| Formula | Symmetry | Method | Remark | Result |
|---|---|---|---|---|
| tetragonal Ca2Sn2AsP | P4mm, #99 | HSE06 | doubtful: it includes the strain energy of another functional's geometry | formation energy -0.78 eV/atom |
| HfTi2C2 | R-3m | r²SCAN | - | bulk resistivity × MFP, c direction 21.67 10⁻¹⁶ Ω m² |